First-principles data

| Crystal | Space group | measured | Method | Result |
|---|---|---|---|---|
| KHgCoCl6 | C2 | - | r2SCAN+U+rVV10 shifted to the HSE06 gap | RI at 589 nm (27° from the c axis) 1.76; RI at 589 nm (along b) 1.92; n(589 nm) at 44° from the a axis 2.03 |
| SrB2Se6 | Cmc2_1, No. 36 | - | r2SCAN+rVV10 shifted to the HSE06 gap | n (E ∥ a, λ = 589 nm) 2.73; RI at 589 nm (along b) 2.44; index of refraction for c-polarized light (589 nm) 2.51 |
| Cs2RbPO4 | Imm2, No. 44 | - | r2SCAN shifted to the HSE06 gap | n (E ∥ a, λ = 589 nm) 1.64; RI at 589 nm (along b) 1.63; index of refraction for c-polarized light (589 nm) 1.64 |
| KCuUS4 | P-1, No. 2 | - | r2SCAN shifted to the HSE06 gap | index of refraction at 29° to the b-axis for a wavelength of 589 nm 2.77; RI at 589 nm (10° from the c axis) 3.56; n(589 nm) at 11° from the a axis 3.72 |
| Ag2CdCl4 | I-42m | - | r2SCAN+rVV10 shifted to the HSE06 gap | ordinary index no at 589 nm (E ⊥ c) 1.86; index of refraction for c-polarized light (589 nm) 1.91 |
| KIBr4 | I4/mcm, No. 140 | - | r2SCAN+rVV10 shifted to the HSE06 gap | ordinary index no at 589 nm (E ⊥ c) 2.49; index of refraction for c-polarized light (589 nm) 3.18 |
| La2CuScS5 | Pnma, No. 62 | - | r2SCAN shifted to the HSE06 gap | n (E ∥ a, λ = 589 nm) 2.96; RI at 589 nm (along b) 3.01; index of refraction for c-polarized light (589 nm) 2.96 |
| Cu2AuPS4 | I-42m, No. 121 | - | r2SCAN shifted to the HSE06 gap | ordinary index no at 589 nm (E ⊥ c) 3.44; index of refraction for c-polarized light (589 nm) 3.30 |
| Rb3AcNp2Te6 | C2/m, No. 12 | - | r2SCAN+rVV10 shifted to the HSE06 gap | refractive index at 589 nm nearly normal to the ab plane 2.43; n(589 nm) at 5° from the a axis 2.76; RI at 589 nm (along b) 3.11 |
| calcium zirconium oxide (CaZrO3) | Pnma, No. 62 | refractive index 2.05 (orthorhombic perovskite, at 589 nm, least principal value), refractive index 2.06 (orthorhombic perovskite, at 589 nm, greatest principal value) | r2SCAN shifted to the HSE06 gap | n (E ∥ a, λ = 589 nm) 2.02; RI at 589 nm (along b) 2.08; index of refraction for c-polarized light (589 nm) 2.08 |
| Ba2Ru7O18 | P-1 | - | r2SCAN shifted to the HSE06 gap | index of refraction at 589 nm approximately perpendicular to the bc-plane 3.05; index of refraction at 3° to the b-axis for a wavelength of 589 nm 3.76; refractive index at 589 nm nearly normal to the ab plane 4.17 |
| C18H33N3O5 | P1, No. 1 | - | r2SCAN+rVV10 shifted to the HSE06 gap | index of refraction at 14° to the b-axis for a wavelength of 589 nm 1.55; RI at 589 nm (17° from the c axis) 1.59; n(589 nm) at 20° from the a axis 1.63 |
| Sr2Pb2HoCu3O8 | P4/mmm, No. 123 | - | r2SCAN shifted to the HSE06 gap | ordinary index no at 589 nm (E ⊥ c) 2.81; index of refraction for c-polarized light (589 nm) 2.50 |
| BaPtPuS3 | Cmcm, No. 63 | - | r2SCAN shifted to the HSE06 gap | n (E ∥ a, λ = 589 nm) 2.87; RI at 589 nm (along b) 2.90; index of refraction for c-polarized light (589 nm) 3.38 |
| C22H28CoN2O10 | P-1, No. 2 | - | r2SCAN+rVV10 shifted to the HSE06 gap | RI at 589 nm (52° from the c axis) 1.47; index of refraction at 23° to the b-axis for a wavelength of 589 nm 1.81; RI at 589 nm (39° from the c axis) 1.94 |
| Cs2LiGaAs2 | Ibam, No. 72 | - | r2SCAN+rVV10 shifted to the HSE06 gap | n (E ∥ a, λ = 589 nm) 3.21; RI at 589 nm (along b) 2.94; index of refraction for c-polarized light (589 nm) 3.40 |
| CdBeTe2 | P-4m2 | - | r2SCAN shifted to the HSE06 gap + SOC | ordinary index no at 589 nm (E ⊥ c) 2.92; index of refraction for c-polarized light (589 nm) 2.98 |
| Rb2O2H2SeCl4 | Cmc21 | - | r2SCAN shifted to the HSE06 gap | n (E ∥ a, λ = 589 nm) 2.04; RI at 589 nm (along b) 2.05; index of refraction for c-polarized light (589 nm) 1.71 |
| arsenic(III) fluoride (AsF3) | Pna2_1, No. 33 | - | r2SCAN+rVV10 shifted to the HSE06 gap | n (E ∥ a, λ = 589 nm) 1.57; RI at 589 nm (along b) 1.61; index of refraction for c-polarized light (589 nm) 1.58 |
| RbNa2BS3 | Pmmn, No. 59 | - | r2SCAN+rVV10 shifted to the HSE06 gap | n (E ∥ a, λ = 589 nm) 1.99; RI at 589 nm (along b) 1.78; index of refraction for c-polarized light (589 nm) 2.01 |
| CsMgVCl6 | C2, No. 5 | - | r2SCAN+U+rVV10 shifted to the HSE06 gap | RI at 589 nm (37° from the c axis) 1.69; index of refraction at 4° to the b-axis for a wavelength of 589 nm 1.71; n(589 nm) at 38° from the a axis 1.71 |
| ScPaI6 | C2/m, No. 12 | - | r2SCAN+rVV10 shifted to the HSE06 gap | n(589 nm) at 55° from the a axis 1.08; RI at 589 nm (35° from the c axis) 2.33; RI at 589 nm (along b) 2.39 |
| AgBi3Se5 | C2/m, No. 12 | - | r2SCAN+rVV10 shifted to the HSE06 gap | RI at 589 nm (28° from the c axis) 5.24; n(589 nm) at 32° from the a axis 5.66; RI at 589 nm (along b) 6.17 |
| C11H8N2 | Fdd2, No. 43 | - | r2SCAN+rVV10 shifted to the HSE06 gap | n (E ∥ a, λ = 589 nm) 1.85; RI at 589 nm (along b) 1.56; index of refraction for c-polarized light (589 nm) 2.34 |
| SmBi2O4Br | P4/mmm, No. 123 | - | r2SCAN shifted to the HSE06 gap | ordinary index no at 589 nm (E ⊥ c) 2.42; index of refraction for c-polarized light (589 nm) 2.29 |
| Rb2ZnSeS | P2_1/m, No. 11 | - | r2SCAN+rVV10 shifted to the HSE06 gap | RI at 589 nm (4° from the c axis) 1.90; index of refraction at 589 nm approximately perpendicular to the bc-plane 2.12; RI at 589 nm (along b) 2.25 |
| Gd2MnSbO7 | Imma, No. 74 | - | r2SCAN+U shifted to the HSE06 gap | n (E ∥ a, λ = 589 nm) 2.22; RI at 589 nm (along b) 2.08; index of refraction for c-polarized light (589 nm) 2.12 |
| Rb2TeF7 | C2/c, No. 15 | - | r2SCAN shifted to the HSE06 gap | RI at 589 nm (6° from the c axis) 1.37; index of refraction at 589 nm approximately perpendicular to the bc-plane 1.49; RI at 589 nm (along b) 1.51 |
| SrSnCl4 | I-4m2, No. 119 | - | r2SCAN+rVV10 shifted to the HSE06 gap | ordinary index no at 589 nm (E ⊥ c) 2.15; index of refraction for c-polarized light (589 nm) 1.88 |
| Ag3Mg2F7 | I4/mmm, No. 139 | - | r2SCAN shifted to the HSE06 gap | ordinary index no at 589 nm (E ⊥ c) 1.63; index of refraction for c-polarized light (589 nm) 1.61 |
| Na3Tl2InO6 | C2/m, No. 12 | - | r2SCAN shifted to the HSE06 gap | refractive index at 589 nm normal to the ab plane 2.07; n (E ∥ a, λ = 589 nm) 2.19; RI at 589 nm (along b) 2.19 |
| FrRa2Nb3O10 | P4/mmm, No. 123 | - | r2SCAN shifted to the HSE06 gap | ordinary index no at 589 nm (E ⊥ c) 2.16; index of refraction for c-polarized light (589 nm) 2.15 |